Calculated properties

- planar-constrained hexagonal h-GaN with 12.5% of the cations replaced by Li and 25% by Hf, fully relaxed, single Ga30Hf12Li6N48 SQS: DFT (PBEsol) (remark: not checked against measurements) energy relative to the wurtzite-type (B4) structure 131.7 meV per formula unit
- V_Ga near the interface of an Al2O3 layer on the As-terminated In0.5Ga0.5As(001) surface, d = 5.4 Å from interface 2 into In0.5Ga0.5As, bottom As-terminated (001) face of In0.5Ga0.5As facing Al2O3, 4-fold As coordination: DFT (r2SCAN) (remark: one site in one model; the defect moves or rebonds away from this site; includes a wider rearrangement of the stack; the same calculation in HSE06 missed its lab check) effective correlation energy U_eff at charge state -1 0.43 eV, effective correlation energy U_eff at charge state -2 -0.07 eV
- Si–N bond cleavage by H3PO4 together with H3O⁺ in the silicon nitride cluster model Si(NH2)F2-N(SiH3)2 in aqueous solution, 3 additional explicit water molecules, 1 M preassociated etchant, associative pathway: ωB97M-V/SMD//B3LYP-D4 (remark: this method missed its lab check; in ωB97M-V/SMD it lies below a neighboring minimum, so is no barrier from that side) ΔG(isolated reactants → H-transfer TS4) at 25 °C -55.1 kJ mol⁻¹
- Σ5 (210)[001] symmetric tilt grain boundary in CsCl-type NiAl, elongated perpendicular to the interface at 0 K, in-plane lattice constrained, 88-site bicrystal, least width 5.7 Å, interfaces separated by 14 Å, 450 eV cutoff: DFT (r2SCAN) mean lateral stress at the highest normal stress, tension positive 11.3 GPa, shear stress acting on the interface plane at the normal-stress maximum 0.0 GPa
- rhombohedral Sb2Te3 (space group R-3m), Au interstitial (Au_i): r²SCAN+rVV10 with HSE06 band edges (remark: a lower state may be missing; this method missed its lab check) highest stable defect charge state 1 e, lowest value of q among the stable charge states -1 e
- uncovered (0001) face of ruthenium, band of the antisymmetric C-H stretch of CH2 bonded to C and three Ru (one mode per cell) at the reacting site after the step ZnEt* → Zn* + Et* (earlier: ZnEt2 dissociates at its bond to Et), lateral cell size 1.0 nm²: r²SCAN+rVV10 (remark: not checked against measurements; the product may have lower forms) out-of-plane IR intensity per cell 0.2 km/mol
- the gas-phase protolysis IrClF5 + HCl → IrCl2F4 + HF: ωB97X-D3(BJ) length of the newly formed Ir–Cl bond in the first product 2.20 Å, first-product Mayer bond order for the newly created Ir–Cl bond 1.14, q_Hirshfeld(Ir) in product 1 0.71 e, r_H–F (new bond in product 2) 0.93 Å, MBO(H–F) for the new bond in the second product 0.97
- amorphous In-Ga-Zn oxide (In:Ga:Zn = 3:1:1), O atom (bonded to 2 In and 1 Ga; 2.83 Å from the defect) at an O vacancy (charge 0; the missing O was bonded to 1 In and 2 Ga; nearest metals In at 1.5 Å, Ga at 1.6 Å, Ga at 2.4 Å, Zn at 2.7 Å and In at 3.4 Å): LAK on r²SCAN geometries (remark: such values missed their lab check; a learned potential made the glass) electric quadrupole coupling constant C_Q of the O-17 nucleus 4.01 MHz
- amorphous gallium zinc oxide with an atomic Ga:Zn ratio of 1:1, O atom (bonded to 1 Ga and 3 Zn; 3.30 Å from the defect) at an O vacancy holding one H (charge -1; as H on metal; the missing O was bonded to 1 Ga and 2 Zn; nearest metals Zn at 1.5 Å, Zn at 2.1 Å, Ga at 2.7 Å, Ga at 2.9 Å and Ga at 3.4 Å): HSE06 on r²SCAN geometries (remark: such values missed their lab check; a learned potential made the glass; metals trap two of the electrons) electric quadrupole coupling constant C_Q of the O-17 nucleus -3.52 MHz
- elementary step cyclo[C(CHC)CHCHCHCH]* → cyclo[C(CC)CHCHCHCH]* + H* on the Al/Ru-terminated RuAl(110) surface: rev-vdW-DF2 (remark: not checked against measurements) ΔE of reaction with adsorbates at infinite separation 0.04 eV
- t-ZrO2:Al (P42/nmc) with 12.5% Al on the cation sublattice and 3.12% charge-compensating V_O on the O sublattice, polar-phase (111) in-plane lattice, ε∥ = 0%, this phase in its lowest-energy epitaxial orientation, single quasirandom Zr28Al4O62 supercell: DFT (PBEsol) (remark: not checked against measurements; the tetragonal cell is distorted, and is tetragonal only on average) shortest pseudocubic lattice parameter 5.037 Å, intermediate-length cell edge in the pseudocubic setting 5.074 Å, largest of the three pseudocubic cell lengths 5.168 Å
- Fe_3 on the (101) face of α-cristobalite SiO2, single silanol number 4.9 OH/nm², lowest-energy structure lying parallel to the surface: r²SCAN+rVV10 (remark: may include a change of the surface itself) shortest intracluster Fe–Fe distance 2.19 Å, shortest interatomic distance to O in the surface 2.09 Å, net Bader charge of the cluster 0.21 e, total Hirshfeld spin moment of the cluster 9.7 Bohr magnetons, adhesion energy relative to the free cluster frozen in its supported geometry (positive = bound) 1.35 eV
- amorphous gallium zinc oxide with an atomic Ga:Zn ratio of 1:2, Ga atom (bonded to 5 O; 3.55 Å from the defect) at an O vacancy (charge 0; the missing O was bonded to 4 Zn; nearest metals Zn at 1.5 Å, Zn at 1.6 Å, Zn at 1.9 Å, Zn at 2.2 Å and Zn at 3.1 Å): HSE06 on r²SCAN geometries (remark: such values missed their lab check; a learned potential made the glass) nuclear quadrupole coupling constant C_Q of ⁷¹Ga 22.7 MHz
- gas-phase adduct of SiCl(CH3)2(OH) with H2O preceding protonolysis to SiCl(CH3)(OH)2 and CH4, singlet state: ωB97X-D3(BJ) hydrogen–carbon distance for the bond that the reaction forms 3.78 Å, H-C Mayer bond order (bond formed by the reaction) 0.00
- rearranged form of bare β-Si3N4(0001), one impact of a neutral 25 eV He atom, incident along the normal, on a line that passes 1.78 Å from N 0.8 Å below the top and 0.46 Å from Si 1.9 Å below the top, slab at 0 K, depths below the host's highest atom, negative above it: r²SCAN molecular dynamics (remark: the pseudopotentials make the closest collision's repulsion too low; one trajectory, not a mean) projectile depth at 11.3 fs 1.41 Å, projectile depth at 13.9 fs 1.37 Å, projectile depth at 21 fs 1.07 Å, projectile depth at 28.6 fs 0.48 Å, projectile depth at 35.6 fs -0.66 Å, projectile depth at 42.5 fs -1.82 Å
- InGaZnO4 in the amorphous state, Zn atom (bonded to 4 O and 1 H; to 4 O without the defect; 2.01 Å from the defect) at an O vacancy holding one H (charge -1; as H on metal; the missing O was bonded to 1 Ga and 3 Zn; nearest metals Zn at 1.6 Å, Zn at 1.8 Å, Ga at 1.9 Å, Zn at 2.0 Å and In at 3.4 Å): LAK on r²SCAN geometries (remark: such values missed their lab check; a learned potential made the glass; metals trap two of the electrons, and in HSE06 such forms are almost never as stable as charge +1; the sign means little, as η is near 1) ⁶⁷Zn NMR quadrupolar coupling parameter C_Q 21.2 MHz
- interstitial Cl in amorphous In-Ga-Zn oxide (In:Ga:Zn = 2:3:1), at a site where it rests at charge -1 as a chloride ion, with Cl bonded to Zn at 2.40 Å, In at 2.50 Å, Fermi level at the conduction band minimum, against ½Cl2: HISS (remark: a learned potential made the glass; not checked against measurements; one site in one model; includes a lasting rearrangement of the glass) E_f (q = -1) -2.67 eV
- zinc blende GaAs, Os incorporated on the Ga sublattice (Os_Ga), charge 0, spin 1/2, about C3v symmetry, nucleus: As with 4 Ga at 2.45 Å, 6.12 Å from the atom with the most spin, mean of 3 alike: DD-PBE0 on HSE06 geometries (remark: sensitive to the k-mesh) local spin population from Voronoi analysis 0.010 electrons
- initially pristine α-Al2O3(0001) with HF adsorbed at 2.9 nm⁻², removal of one surface atom as AlF3(g), lateral cell area of 1.37 nm²: rev-vdW-DF2//r²SCAN+rVV10 (remark: not checked against measurements; an upper bound) lowest-energy removal cost among the sites examined, any ligands taken off the surface 6.40 eV
- uncovered (110) face of tantalum, C atom (in C10H8Mg; bonded to 2 C and Mg, and to 3 Ta of the surface; one of 2 alike) of reacted MgCp2 (split into C10H8Mg (on Ta) and 2 × H (on Ta)), surface coverage 0.81 nm⁻²: r²SCAN ΔSCF on r²SCAN+rVV10 geometries (remark: its lab check passed, but had no case like this; other products may be lower) C 1s binding energy (referenced to the Fermi level, calibrated to one measured line) 283.64 eV
- reaction Al(hfac)(CH3)* → Al(hfac)* + CH3* on Rh(100), hfac: hexafluoroacetylacetonate: rev-vdW-DF2 (remark: this method missed its lab check) forward activation barrier from the adsorbed reactant 0.69 eV
- amorphous indium gallium oxide with an atomic In:Ga ratio of 1:1, O atom (bonded to 2 In and 1 Ga; 2.87 Å from the defect) at an O vacancy with one H 2.6 Å away (charge -1; as H on metal; the missing O was bonded to 2 In and 1 Ga; the metals nearest to the vacant site are Ga at 1.6 Å, In at 1.9 Å, In at 2.0 Å, Ga at 3.6 Å and In at 3.7 Å): DFT (r2SCAN) (remark: such values missed their lab check; a learned potential made the glass; metals trap two of the electrons, and in HSE06 such forms are almost never as stable as charge +1) electric quadrupole coupling constant C_Q of the O-17 nucleus 4.68 MHz, EFG tensor asymmetry 0.50
- OH-terminated monoclinic ZrO2(-111) (4.5 bridging OH nm⁻²), band of the Hf-O stretch of O bonded to Hf and three Zr (mixed with the Zr-O stretch of O bonded to Hf and three Zr; Hf-O stretch of OH bonded to Hf and two Zr; one mode per cell) at the reacting site after the step O-HfCl3* + H2O → O-HfCl2(OH)* + HCl (earlier: HfCl4 binds at O-H and loses Cl as HCl), lateral cell size 1.3 nm²: DFT (PBEsol) (remark: such values missed their lab check in r2SCAN+rVV10; the product may have lower forms; less sure, as it couples to atoms that were held) ν̃_harm 487 cm-1
- the reaction chd* → cyclo[CH2CHCHCHCHCH]* + H* on Mo(110) precovered with 1.7 PhEt per nm², 1.75 nm² cell, PhEt: ethylbenzene, chd: 1,3-cyclohexadiene: r²SCAN+rVV10//rev-vdW-DF2 (remark: the same calculation in rev-vdW-DF2 missed its lab check on clean surfaces' barriers; the layer rearranges into a higher form than its reference, and a lower one may exist; the search may have missed a lower arrangement of the layer; the clean surface's cell may differ in width) transition-state destabilization relative to the clean surface, both energies referenced to the gas (positive = less stable) 0.59 eV